DFT results

With PBEsol, we obtain for MgLa2BaS5 (I4/mcm) a ΔEf of -2.1 eV per atom.
With PBEsol, we obtain for Hg3SnPb2As3Sb3 (Cm) an average DOS within approximately ±0.4 eV of the Fermi level of 0.185 states/eV per atom, a G_VRH of 13.14 GPa, an isotropic Young's modulus in the Voigt–Reuss–Hill (VRH) scheme of 35.80 GPa, a Poisson's ratio (Hill) of 0.362, a polycrystalline longitudinal sound velocity of 2.850 km/s and a S-wave velocity of the polycrystalline material of 1.325 km/s.